HSE06+D3(BJ) run on GeC (space group P2/m), neutral oxygen at an interstitial site (Oᵢ), 32-atom supercell, Ge-rich conditions (remark: doubtful: it includes the strain energy of another functional's geometry) finished: formation energy = -2.24 eV